DFT results

When the reaction Al(CH3)Cl* → Al(CH3)* + Cl* on Al/Cu-terminated θ-CuAl2(101) is calculated with RPBE//rev-vdW-DF2, the E_TS − E_IS, with the adsorbed reactant as initial state is 0.28 eV. When B on Si's site with added H near the interface of pseudomorphic Si0.75Ge0.25 on Si(001) (0.7 Å into the Si from interface 1) is calculated with r2SCAN (remark: one site in one model; not checked against measurements), the ΔE(passivation) with H₂ molecules as the source or sink of atoms, for ε_F at midgap in Si₀.₇₅Ge₀.₂₅ (negative values exothermic) is 0.73 eV. When a surface N atom (bonded to 2 Si, and to Si of the adsorbate; 0.2 Å below the adsorbate-free surface's top heavy atom) beside reacted SiHCl3 (split into Cl2HSi (on N and Si) and Cl (on Si)) on bare β-Si3N4(0001) (coverage 0.67 per nm²) is calculated with r²SCAN ΔSCF on r²SCAN+rVV10 geometries (remark: its lab check passed, but had no case like this; the surface is metastable, as it has a lower form; other products may be lower), the N 1s binding energy (referenced to the vacuum level of the adsorbate-free surface, calibrated to one measured line) is 403.66 eV, the XPS chemical shift of N 1s from the substrate component is 1.02 eV, the initial-state component of the N 1s binding energy shift with respect to the substrate line is 0.94 eV and the final-state relaxation term in BE(N 1s) − BE(substrate N 1s) is 0.08 eV. When the C_N-N_O complex in sinoite (Si₂N₂O) (charge -1, spin 1/2, about C1 symmetry, nucleus: Si with 1 O at 1.63 Å, 2 N at 1.73 Å and 1 C at 1.79 Å, 1.79 Å from the atom with the most spin) is calculated with r²SCAN on HSE06 geometries (remark: the isotropic part lacks core polarization), the A_iso(²⁹Si) is 34.4 MHz and the axial spin-dipolar term b of the ²⁹Si A-tensor (A∥ = a_iso + 2b) is -1.60 MHz. When a single Ti adatom at a close-packed step of Nb(110) is calculated with transition-state theory on PBEsol (remark: the same calculation in r2SCAN+rVV10 missed its lab check on barriers; functionals disagree on its spin), the downhill hop rate across the step edge, per path, 25 °C is 7.2e-10 s⁻¹, the downhill hop rate across the step edge, per path, 100 °C is 1.7e-05 s⁻¹, the downhill hop rate across the step edge, per path, 250 °C is 1.6 s⁻¹ and the downhill hop rate across the step edge, per path, 400 °C is 940 s⁻¹. When a free-standing 0.71 nm thick (111) film of Au in Fm-3m (3 atomic layers, with 6.8 O atoms/nm² adsorbed in an ordered layer on the top face) is calculated with r2SCAN (remark: partly reconstructed from the ideal cut; the adsorbed layer is unstable against desorbing as molecules), the geometry-optimised interlayer separation (layers 1 and 2 from the top) is 2.665 Å and the geometry-optimised interlayer separation (layers 2 and 3 from the top) is 2.430 Å. When the point defect Sr_In in cubic Al1 As4 In3 in P4̄3m (ordered alloy) is calculated with DD-RSH-CAM (remark: spin-orbit coupling matters here, and is left out; a lower state may be missing; a charge may not be stable; this method missed its lab check), the (1+/0) level relative to the valence band maximum is 0.20 eV, the (1+/0) level's depth below the conduction band minimum is 0.95 eV, the (0/1−) level relative to the valence band maximum is 0.34 eV and the (0/1−) level's depth below the conduction band minimum is 0.82 eV. When an O atom (in C2H7InNO; bonded to H and In) of the adsorbed product of the step O-In(NMe2)2* + H2O → O-In(NMe2)(OH)* + HNMe2 (earlier: In(NMe2)3 monomer binds at O-H and loses NMe2 as HNMe2) on hydroxylated wz-ZnO(0001) (5.6 μ-OH nm⁻²) (coverage 0.92 × 10¹⁴ cm⁻²) is calculated with r²SCAN ΔSCF on r²SCAN+rVV10 geometries (remark: its lab check passed, but had no case like this; the slab has an unscreened polarization field; the product may have lower forms), the final-state relaxation term in BE(O 1s) − BE(substrate O 1s) is 1.42 eV. When SiH₂I* → SiH₂* + I* on Si-terminated ZrSi₂(021) (c < a < b) is calculated with RPBE//rev-vdW-DF2 (remark: not checked against measurements; a pose with a barely broken bond is lower), the reaction energy with each species adsorbed separately is -0.60 eV. We ran r2SCAN on a Ga atom (bonded to 5 O; to 4 O without the defect; 3.93 Å from the defect) at an O vacancy (charge +2; the missing O was bonded to 3 Ga; nearest metals Ga at 1.8 Å, Ga at 1.9 Å, Ga at 3.3 Å, Ga at 3.5 Å and Ga at 3.6 Å) in amorphous In-Ga mixed oxide with a molar In-to-Ga ratio of 1:5 (remark: not checked against measurements; a learned potential made the glass; includes a lasting rearrangement of the glass; without the cell's charged background, about 0.2 eV higher per unit of positive charge; with the core hole its sign may differ) and found that its initial-state Ga 1s binding energy relative to the average for gallium in the defect-free film is 0.48 eV and its defect-induced initial-state shift in the Ga 1s binding energy of the same atom is 0.40 eV. When the Si_Hf-Sr_Hf complex in Hf1 O4 Zr1 in Pc (polar orthorhombic phase, Hf and Zr in alternate (001) planes, charge -2, atom: Sr with 8 O at 2.35 to 3.02 Å, part of the defect) is calculated with PBEsol ΔSCF on r²SCAN geometries (remark: such values missed their lab check, which had only other elements), the Sr 3d core-level shift with respect to Sr_Hf in the -2 charge state is 0.54 eV. When Si₂H₆* → SiH₃SiH₂* + H* on Br-precovered, Si-terminated TaSi₂(101̄2) (7.9 Br/nm²) (supercell area of 1.53 nm²) is calculated with rev-vdW-DF2 (remark: not checked against measurements; the surface itself rearranges; it may split as it lands; an adsorbed state may be short-lived; the layer has a lower arrangement that the search missed; may include a further rebuilding of the surface), the reaction energy with each species adsorbed separately is 0.55 eV. When the Ge_Si-Fᵢ complex in diamond cubic Si in Fd3̄m (total magnetic moment 1 μB for q = 0 and 0 μB for q = -1, metastable configuration at q = -1) is calculated with r2SCAN (remark: one charge is never the lowest (negative U); it has rearranged away from the named sites; the pair isn't bound at some charges; one charge would lose its carrier to a band; such values missed their lab check), the E(q = 0, R_eq of q = -1) − E(q = 0, R_eq of q = 0) is 0.13 eV, the S (q = 0, from the q = -1 geometry) is 11, the effective phonon energy ħΩ in charge state 0, along the 0/-1 configuration coordinate is 11 meV, the effective phonon energy ħΩ in charge state -1, along the 0/-1 configuration coordinate is 12 meV and the full width at half maximum of the emission band at 0 K for hole capture at charge -1 is 0.11 eV. We ran PBEsol ΔSCF on r²SCAN geometries on Ru on Si's site in zinc-blende SiGe in F-43m (an ordered alloy, charge 0, atom: Ge with 1 Ru at 2.37 Å and 3 Si at 2.41 Å, 2.4 Å from the defect) (remark: such values missed their lab check; metastable, as the same atoms form a lower defect; one k-point can split like atoms by about 0.3 eV) and found that its Ge 2p core-level shift (CLS) referenced to the ideal bulk crystal is -0.28 eV. When an O atom (bonded to 2 Ga and 1 Zn; 2.99 Å from the defect) at an O vacancy holding two H (charge +2; as one H on metal and a hydroxyl; the missing O was bonded to 2 Ga and 1 Zn; nearest metals Ga at 1.7 Å, Ga at 1.9 Å, Zn at 2.3 Å, Zn at 2.7 Å and Ga at 3.4 Å) in amorphous Ga-Zn oxide (Ga:Zn = 1:1) is calculated with HSE06 on r²SCAN geometries (remark: such values missed their lab check; a learned potential made the glass), the ¹⁷O quadrupole coupling C_Q (eQV_zz/h) is 6.13 MHz. When the C_N-Si_B complex in h-BN in P6₃/mmc (at the measured lattice, charge +1, spin 1/2, about Cs symmetry, nucleus: C with 2 B at 1.51 Å and 1 Si at 1.74 Å, part of the defect and with the most spin) is calculated with DD-PBE0 on HSE06 geometries, the ¹³C Fermi contact term a is 40.1 MHz, the dipolar ¹³C hyperfine coupling constant T (A∥ = a_iso + 2T) is 59.9 MHz and the spin-up minus spin-down electron count in the atom's Voronoi cell is 0.660 electrons. We ran r²SCAN+rVV10 on a rearranged form of bare C54-TiSi2(001), after adsorbing 11.5 Br per nm² (1.57 nm² cell) (remark: a rebuilt layer, which a real surface needn't reach; from a provisional projection) and found that its average ICOHP of the intact Ti–Si back bonds before surface modification (lifted surface Ti bonded to 5 added Br) is -2.27 eV and its average ICOHP of the intact Ti–Si back bonds after modification for a lifted surface Ti atom bonded to 5 added Br is -2.58 eV. We ran RPBE on rescaled rev-vdW-DF2 geometries on Cu in place of one Si atom in the top plane of the Si/Ti-terminated TiSi(210) surface (axes b < c < a) (remark: the same calculation in rev-vdW-DF2 missed its lab check on pure metals) and found that its E_sub (Cu replacing Si, solid Cu and Si as references) is 1.91 eV and its segregation energy E_seg with respect to the same type of site at a depth of 5.0 Å (negative if this site is favoured) is 0.64 eV. When the aqueous conversion of [Pd(C2H7NO)2]²⁺ (square planar, singlet, ligand bound by 2 alcohol OH and 2 amine N, protonated at coordinated alcohol O ×2) to [Pd(C2H7NO)2(H2O)2]²⁺ (square planar, singlet, ligand bound by 2 amine N, protonated at alcohol O ×2) (balanced by liquid water; ligand, in any protonation state: ethanolamine) is calculated with r²SCAN-D4/SMD//B3LYP-D4 with no outer waters (remark: not checked against measurements), the ΔG° at 25 °C is 13.0 kJ mol⁻¹. When the Al_Si-O_C complex in 4H-SiC in P6₃mc (4H polytype, charge 0, spin 1/2, on the hexagonal site of C and the quasi-cubic site of Si, about C1 symmetry, nucleus: Si with 4 C at 1.87 to 1.89 Å, 2.9 Å from the atom with the most spin, the highest in isotropic coupling's size of 3 such) is calculated with DD-PBE0 on HSE06 geometries (remark: the isotropic part lacks core polarization), the A_iso(²⁹Si) is -39.6 MHz and the axial spin-dipolar term b of the ²⁹Si A-tensor (A∥ = a_iso + 2b) is -2.14 MHz. We ran r2SCAN on an O vacancy with added 2 H near the interface of SiO2 on Si(001) (model 3) (5.6 Å from interface 1 on the amorphous SiO₂ side) (remark: one site in one model; includes a wider rearrangement of the stack; not checked against measurements) and found that its total binding energy with respect to 2 isolated H atoms (positive = stable), with the charge state held at 0 is 5.90 eV, its binding energy w.r.t. 2 gas-phase H atoms (positive when bound), Fermi level at the valence band edge of Si is 5.90 eV, its binding energy relative to 2 free H atoms (positive if bound), Fermi level at mid-gap of Si is 5.90 eV and its E_b(2 H), free-atom reference, positive if bound, E_F at E_C(Si) is 5.90 eV. When the reaction Ir(C2H4)2(Cp)* → Ir(C2H4)(Cp)* + C2H4* on Ir(100) is calculated with harmonic transition-state theory on RPBE//rev-vdW-DF2 (remark: an adsorbate's ring lies on the surface, and has nearly left its metal), the lg(k_rev/s⁻¹) at 300 °C, site-normalised, unit coverages is -20.9. We ran r2SCAN on the Cᵢ-V_La complex in tetragonal La1 Si2 in I4₁/amd (remark: not checked against measurements) and found that its formation energy above that of the most favorable C site, at the La-rich extreme where the formation energy of a native defect falls to zero is 2.51 eV, its formation energy above that of the most favorable C site, at the Si-rich extreme where the formation energy of a native defect falls to zero is 0.00 eV and its relative formation energy of C (most stable site = 0) at chemical potentials midway between the two limits is 1.11 eV. When a Ga atom (neighbours O at 1.87, 1.88 and 1.93 Å; nearest metal Zn at 2.83 Å; 1.86 Å from the defect) with the most spin in its sphere at an O vacancy (charge +1; the missing O was bonded to 2 Ga and 1 Zn; nearest metals Ga at 1.9 Å, Zn at 2.2 Å, Ga at 2.7 Å, Ga at 3.1 Å and Ga at 3.3 Å) in amorphous Ga-Zn mixed oxide with a molar Ga-to-Zn ratio of 2:1 is calculated with HSE06 on r²SCAN geometries (remark: not checked against measurements; a learned potential made the glass; this method's Ga and In couplings were 30 to 70% too small in two measured radicals; the isotropic part lacks core polarization; this form is never the stable one in HSE06), the a_iso for ⁶⁹Ga is 3000 MHz, the smallest-magnitude principal value of the ⁶⁹Ga hyperfine tensor is 2927 MHz, the intermediate-magnitude principal component of the gallium-69 hyperfine interaction is 2929 MHz and the ⁶⁹Ga hyperfine principal value (largest in magnitude) is 3144 MHz. When the reaction Mg(C5H5)2(g) → MgC5H5* + C5H5* (dissociative adsorption; MgC5H5 goes to the Ga atom and C5H5 to the N atom) at two bonded surface atoms (bare Ga and bare N) on bare GaN(112̄0) (1.14 nm² supercell) is calculated with RPBE//r²SCAN+rVV10 (remark: not checked against measurements), the E_ads before reaction (negative = bound) is 0.12 eV. When wurtzite ZnO with scandium substituted on 8.33% of cation sites and a compensating cation-vacancy concentration of 4.17% of cation sites (σ = 0, monodomain, single SQS configuration, Zn₄₂Sc₄O₄₈) is calculated with r2SCAN (remark: the same calculation in r2SCAN+rVV10 missed its lab check; functionals disagree widely), the d33 is 25.8 pm/V and the film piezoelectric modulus d33,f under substrate clamping, along c is 13.43 pm/V. When the etch reaction CuCl(s) + H2O(g) → Cu(OH)(g) + HCl(g) of bulk CuCl in F-43m is calculated with RPBE//r²SCAN+rVV10 (remark: only r2SCAN+rVV10 has a lab check's verdict), the net reaction energy per atom removed is 2.52 eV. When the recoil ejection of HfBr from the surface of OH-covered amorphous HfO₂ (6.7 nm⁻²) whose OH was then replaced by Br at 0.8 nm⁻² (1.19 nm² cell, 0 K, initial velocity along the outward normal given to the whole HfBr unit, which is anchored by 6 Hf-O bonds and whose Hf sits 2.37 Å below the top atom) is calculated with RPBE on r²SCAN geometries (remark: not checked against measurements; a learned potential made the glass), the energy cost of removing a neutral HfBr group with both fragment and surface held rigid is 18.43 eV. When the etch step *Zr + *OH + HF(g) + NH3(g) → *Zr-F + H2O(g) + NH3(g) (HF turning OH into H2O, with NH3 as the proton's relay) on monoclinic ZrO₂(001) surface bearing 7.5 bridging OH groups per nm² (cell area 1.07 nm²) is calculated with rev-vdW-DF2//r²SCAN+rVV10 (remark: not checked against measurements; a higher saddle may lie on the way; a lower path may exist; the saddle covers only a later part of the step; the saddle covers only part of the step), the activation energy E_a of the reverse reaction from an intermediate is 0.01 eV. We ran ωB97M-V/SMD//B3LYP-D4 on the aqueous cleavage of the Si-O bond of Si(CH3)(OH)2-OSiH3 (a cluster model of a low-k organosilicate) by HF (1 further explicit water, etchant at 1 mol/L, associative path) (remark: this method missed its lab check; the change with temperature is unreliable) and found that its largest free energy barrier at 80 °C measured from the reactants or any preceding minimum is 95.3 kJ mol⁻¹ and its log10(k_Eyring/s⁻¹) per bond at 80 °C with 1 mol/L etchant is -1.2. We ran PBEsol on r²SCAN geometries on amorphous TiSi with one Ti atom replaced by Ag (site-averaged) (remark: not checked against measurements; a learned potential made the glass; some hops differ from the host atom's; only 2 sites gave a value; sites were chosen for an easy hop of the host's atom) and found that its solute–vacancy binding energy for an adjacent Ti vacancy (positive = attraction) is 0.25 eV. We ran r2SCAN on extra O atom at an interstitial site near the amorphous SiO₂/amorphous InGaZnO₄ interface (interface 1, 4.7 Å into a-InGaZnO₄, bonds to 1 Ga + 1 In + 1 O (q = +2) and to 2 Ga + 2 In (q = -2)) (remark: one site in one model; shallow levels aren't counted; includes a wider rearrangement of the stack; the defect moves or rebonds away from this site; its depth differs with its charge) and found that its lowest-formation-energy charge state with the Fermi level at the valence band edge of amorphous InGaZnO₄ is 2 e and its q at E_F = E_CBM of amorphous InGaZnO₄ is -2 e.